Simulation summary

Task: estimate the HISS+SOC result for a sheet of TlCl2Br (space group Cm) (2 layers) (remark: doubtful).
Answer: ionisation energy 8.3 eV

Task: estimate the r2SCAN+D3(BJ) result for TeAsCl (space group P6_3mc).
Answer: computed direct band gap 1.314 eV

Task: estimate the SCAN result for a sheet of HfZrS2Se2.
Answer: electron affinity χ 5.1 eV

Q: What does MS2 give for Ba2NbSnO6 (space group Fm-3m) (remark: doubtful: it includes the strain energy of another functional's geometry)?
A: The formation energy referenced to the Pm-3m phases of BaSnO3 and BaNbO3 is 72.79 meV atom⁻¹.

Q: What does HSE06 hybrid DFT give for MnSe(11-20) surface (space group P6_3/mmc) (film 9.4 angstroms in thickness) (remark: not the ground state)?
A: The magnetic moment is 2.5 Bohr magnetons per atom.

Task: estimate the AM05 result for a neutral P-on-Ir antisite in IrPTe (space group P213) (24-atom cell, from the pure elements) (remark: doubtful: it includes the strain energy of another functional's geometry).
Answer: energy of formation 2.8 eV

Q: What does HISS give for the (100) surface of SrCaGe (space group P4/nmm) (12.2 Å film)?
A: The computed direct band gap is 0.597 eV.

Q: What does GGA-PBEsol give for CoPtNi2Si5(11-20) surface (space group P3m1) (film 3.7 angstroms in thickness)?
A: The D(E) averaged from about 0.2 eV below to about 0.2 eV above E_F is 0.566 states/eV per atom, the spin polarization near the Fermi level is -31.70 % and the maximum spin magnetic moment on a single atom is 0.955 μ_B.

Q: What does optB88-vdW give for Sr4RhAg(110) surface (space group C2/c) (film 14.3 angstroms in thickness)?
A: The work function is 1.8 eV.

Task: estimate the r2SCAN meta-GGA result for ordered CuAl0.75Ga0.25Se0.5Te1.5 (space group P1).
Answer: formation energy referenced to the Cm phases of Cu2Ga2SeTe3 and Cu2Al2SeTe3 -1.030 meV atom⁻¹

Q: What does r2SCAN meta-GGA give for Hf8C3As2N3 (space group P-3m1)?
A: The D(E) averaged from about 0.4 eV below to about 0.4 eV above E_F is 0.231 states/eV per atom.

Task: estimate the DFT-LDA result for ordered Cu2HgSn0.5Ge0.5S4 (space group Amm2) (remark: doubtful: it includes the strain energy of another functional's geometry).
Answer: formation energy referenced to the I-42m phases of Cu2HgSnS4 and Cu2HgGeS4 4.223 meV atom⁻¹

Task: estimate the r2SCAN meta-GGA result for a neutral Pd vacancy (site 5 of 5) in TiPd12Sn3 (space group P4/mmm) (32-atom cell).
Answer: mean outward NN displacement Δr around the defect -0.033 Å and maximum host-atom displacement 0.082 Å

Q: What does AM05 give for the point defect Ga(Se)[0] (next to 1 Ga and 3 In) in ordered In1.5Ga1.5Se4 (space group R-3m) (relative to the pure elements, supercell of 28 atoms) (remark: doubtful: it includes the strain energy of another functional's geometry)?
A: The energy of formation is 1.6 eV.

Task: estimate the GGA-PBEsol result for the point defect W(Pd) (4-fold site) in Pd2Si (space group P31m) (sublattice concentration 1/18).
Answer: D(E) averaged from about 0.4 eV below to about 0.4 eV above E_F 0.349 states/eV per atom

Q: What does TM give for the point defect Mo(V) (5-fold site) in Ba2V2O7 (space group P-1) (sublattice concentration 1/8)?
A: The total spin magnetic moment of the cell is 1 μ_B and the maximum spin magnetic moment on a single atom is 0.685 μ_B.

Task: estimate the r2SCAN meta-GGA result for the point defect Mg(Si)[0] in a sheet of MgSnSi2O6 (simulation box of 30 atoms).
Answer: total spin magnetic moment of the cell 2 μ_B and maximum spin magnetic moment on a single atom 0.183 μ_B

Task: estimate the DFT-LDA result for the (110) surface of PbO2 (space group C2/m) (8.8 Å film).
Answer: ionisation energy 6.9 eV

Q: What does r2SCAN meta-GGA give for Hf2Ni3 (space group Cmce)?
A: The D(E) averaged from about 0.4 eV below to about 0.4 eV above E_F is 0.872 states/eV per atom.

Q: What does rMS-RPBEl give for GdBiS3 (space group Cm) (remark: doubtful: it includes the strain energy of another functional's geometry)?
A: The formation enthalpy is -1.0 eV atom⁻¹.

Q: What does PBEsol+U give for the point defect Fe(B) in cubic BP (sublattice concentration 1/27) (remark: doubtful: the moment doesn't fit the electron count, so bands are partly filled on this k-mesh)?
A: The total spin magnetic moment of the cell is 3.596 μ_B and the maximum spin magnetic moment on a single atom is 2.841 μ_B.

Q: What does GGA-PBEsol give for the point defect Sb(P) in KAu2PSe4 (space group I222) (sublattice concentration 1/4)?
A: The energy of substitution is 0.2 eV.

Task: estimate the GGA-PBEsol result for the point defect Cu(Zn) (site 5 of 5) in ordered Mg0.125Zn0.875S0.125Se0.875 (space group Cm) (14.3% Cu-doped) (remark: doubtful).
Answer: total spin magnetic moment of the cell 0.350 μ_B and maximum spin magnetic moment on a single atom 0.102 μ_B

Task: estimate the HSE06 hybrid DFT result for LaIr2SnSb(100) surface (space group P4/nmm) (film 8.8 angstroms in thickness).
Answer: work function 4.0 eV